Cs2HgSnSe4 (space group I-4) by DFT (PBEsol) => formation energy -0.73 eV per atom
K2Li2HfSe4 (space group C2/m) by r2SCAN+D3(BJ)-ATM => formation energy -1.55 eV per atom
Ti4CN3 (space group Amm2) by r2SCAN meta-GGA => formation energy -1.27 eV per atom
Ba4Sc4As3P (space group I4mm) by r2SCAN meta-GGA => formation energy -1.11 eV per atom
GaBAsSb (space group I2_12_12_1) by DFT (PBEsol) => formation energy 0.09 eV per atom
ZrRu2Si2 (space group I4/mmm) by HSE06 hybrid DFT (remark: doubtful: it includes the strain energy of another functional's geometry) => formation energy -0.97 eV per atom
Hf4RhAu (space group P4/mmm) by MS0 => formation energy -0.61 eV per atom
SrGaInS4 (space group P4/nbm) by AM05 (remark: doubtful: it includes the strain energy of another functional's geometry) => formation energy -1.01 eV per atom
V3S2 (space group I4/mmm) by SevenNet-l3i5 (machine-learned potential) (remark: doubtful: it includes the strain energy of another functional's geometry) => formation energy -0.68 eV per atom
ZrPtZn (space group Cmcm) by r2SCAN+D3(BJ)+SOC => formation energy -0.91 eV per atom
Pb4S3Se3Te2 (space group P3m1) by r2SCAN meta-GGA (remark: doubtful: it includes the strain energy of another functional's geometry) => formation energy -0.12 eV per atom
HfZr2CN2 (space group I4mm) by rMS-RPBEl (remark: doubtful: it includes the strain energy of another functional's geometry) => formation energy -1.44 eV per atom
Pb4SnS4Se (space group R3m) by DFT-LDA => formation energy -0.58 eV per atom
AuGaSTe (space group Cc) by BLYP => formation energy -0.39 eV per atom
Ba2Ag2SeTeCl2 (space group P4mm) by HSE06 hybrid DFT => formation energy -1.63 eV per atom
Y2NS (space group R3m) by PET-OMat-S (machine-learned potential) => formation energy -1.85 eV per atom
BaCa2LaCu (space group P4/mmm) by MACE-MPA-0 (machine-learned potential) => formation energy 0.02 eV per atom
TaIr (space group P4/mmm) by HSE06 hybrid DFT (remark: doubtful: it includes the strain energy of another functional's geometry) => formation energy -0.73 eV per atom
Sr6Mg3ZnCu2 (space group Cmmm) by DFT (PBEsol) => formation energy -0.01 eV per atom
Na2CaPbBr6 (space group R3) by SCAN (remark: doubtful: it includes the strain energy of another functional's geometry) => formation energy -1.80 eV per atom
MgCo6P4 (space group P-6m2) by DFT-LDA => formation energy -0.80 eV per atom
FeTiF6 (space group P-1) by MS1 (remark: not the ground state; doubtful: it includes the strain energy of another functional's geometry) => formation energy -2.96 eV per atom
Hf3ZrCN2 (space group I4mm) by optB88-vdW (remark: doubtful: it includes the strain energy of another functional's geometry) => formation energy -1.55 eV per atom
TaWMo2 (space group Cmmm) by HSE06 hybrid DFT => formation energy -0.07 eV per atom
NbIO4F2 (space group P1) by SCAN+rVV10 => formation energy -2.02 eV per atom
Mg2Pd2Sn (space group Immm) by DFT (PBEsol) => formation energy -0.55 eV per atom
Ca4PBiBr2 (space group P2/m) by DFT (PBEsol) => formation energy -1.46 eV per atom
ZrSiC2 (space group Cm) by r2SCAN meta-GGA => formation energy -0.19 eV per atom
Ga2Al4P3Sb3 (space group P3m1) by rev-vdW-DF2 (remark: doubtful: it includes the strain energy of another functional's geometry) => formation energy -0.25 eV per atom
LaInOTe2 (space group Aem2) by HSE06 hybrid DFT => formation energy -1.73 eV per atom
NbRuCu2 (space group P4/mmm) by SCAN => formation energy 0.01 eV per atom
LiGa3As2Te2 (space group P-4m2) by DFT (PBEsol) => formation energy -0.42 eV per atom